1. trigonal CaBe$_5$As$_4$ (space group P$\bar{3}$m1, No. 164): r²SCAN electron band mass 0.45 m_0
2. orthorhombic BaYAgS$_2$Te (space group Cmcm, No. 63): r²SCAN V/N 29 Å3/atom
3. MgCd2S2Se (space group Imm2): HSE (remark: without LO-TO splitting) highest phonon wavenumber at q = 0 (without LO–TO splitting) 334 1/cm
4. SnGe2Se6 (space group C2/m): DFT-LDA E$_f$ -0.2 eV/atom
5. rhombohedral CsRbPtH$_2$ (space group R3m, No. 160): GGA-PBEsol lowest zone-center optical phonon frequency (negative if imaginary) 52.67 1/cm, orientationally averaged electronic relative permittivity ε$_r$,∞ 3.457, long-wavelength refractive index n$_∞$ averaged over polarisation directions 1.859, n$_e$ − n$_o$ -0.088
6. rhombohedral MnFe$_2$Ni (space group R$\bar{3}$m, No. 166): HISS magnetic moment 2.8 μB per atom
7. tetragonal WNbMoAl (space group P4mm, No. 99), constrained to the TiNbMoAl lattice: HSE density of electronic states g(E) within roughly 0.2 eV on either side of the Fermi level 0.642 states/eV per atom, average v$_F$ 3.281 10⁵ m/s
8. monoclinic Ba$_2$LuWO$_6$ (space group C2/m, No. 12): r²SCAN E$_f$ -3.1 eV/atom
9. B2 rhodium aluminide (space group Pm$\bar{3}$m, No. 221): PBEsol+DMFT largest screened d-shell local moment in the paramagnetic phase 0.062 μB, largest instantaneous d-shell magnetic moment 1.120 μB, quasi-particle mass in units of the bare band mass 1.072
10. In3GaP3As (space group Amm2), +3% biaxial strain in the (001) plane: evGW0@r2SCAN calculated band gap 0.9 eV
11. rhombohedral KIBr$_2$ (space group R$\bar{3}$m, No. 166): SevenNet-l3i5 (machine-learned potential) E$_f$ -1.1 eV/atom
12. tetragonal GdTeSe$_2$O (space group P4/nmm, No. 129): GGA-PBEsol magnetic moment 1.4 μB per atom
13. monoclinic CaAl$_2$O$_4$ (monocalcium aluminate) (space group P2$_1$/m, No. 11): MS1 E$_f$ -3.2 eV/atom [expt.: CaAl2O4 (P21/c): formation enthalpy = -2326.3 kJ/mol, or -3.4444 eV/atom (298.15 K)]
14. rhombohedral La$_2$MnNiO$_6$ (space group R$\bar{3}$, No. 148): r²SCAN V/N 12 Å3/atom
15. monoclinic Cd$_5$S$_4$Se (space group Cm, No. 8), ε = +4.5% along [010], all other strain components zero: GGA-PBEsol total energy per atom referenced to zero strain 13.56 meV/atom, uniaxial tensile stress (negative in compression) 3.723 GPa
16. SnPb3S3Se (space group Pmmm): r²SCAN lowest zone-center optical phonon frequency (negative if imaginary) -87.52 1/cm
17. Fr2SnCl4 (space group I4/mmm): r²SCAN calculated E$_g$^dir 1.747 eV
18. hexagonal Ni$_3$In$_2$Bi (space group P6/mmm, No. 191): GGA-PBEsol density of electronic states g(E) within roughly 0.2 eV on either side of the Fermi level 0.679 states/eV per atom, Voigt–Reuss–Hill shear modulus 44.05 GPa, Young's modulus (Voigt–Reuss–Hill average) 117.2 GPa, C11 171.8 GPa, C12 107.9 GPa, C13 71.46 GPa
19. tetragonal GaPSe$_4$ (space group P$\bar{4}$2c, No. 112): optB88-vdW V/N 29 Å3/atom
20. PdCu4Sb (space group F-43m): r²SCAN (remark: without LO-TO splitting) highest phonon wavenumber at q = 0 (without LO–TO splitting) 326 1/cm
21. YGaSe3 (space group R3m): PBEsol on HSE06 bands with spin–orbit coupling spherically averaged electron mobility μ$_n$ (300 K) 318.9 cm²/Vs, 300 K electron mobility parallel to the basal plane 344.2 cm²/Vs, c-axis electron mobility at 300 K 268.5 cm²/Vs, 300 K hole mobility μ$_p$, avg. over crystal directions 32.31 cm²/Vs, basal-plane hole mobility at 300 K 44.44 cm²/Vs, 300 K hole mobility along the crystallographic c axis 8.045 cm²/Vs
22. orthorhombic Mg$_3$V$_2$O$_8$ (magnesium orthovanadate) (space group Cmce, No. 64): DD-RSH-CAM calculated E$_g$^dir 6.993 eV [expt.: optical gap = 3.85 eV (fundamental absorption boundary, optical absorption)]
23. rhombohedral Cd$_3$Zn$_4$Se$_7$ (space group R3m, No. 160): r²SCAN (remark: without LO-TO splitting) highest phonon wavenumber at q = 0 (without LO–TO splitting) 239 1/cm
24. triclinic InSe$_3$ (space group P1, No. 1): rSCAN (remark: doubtful: it includes the strain energy of another functional's geometry) E$_f$ -0.4 eV/atom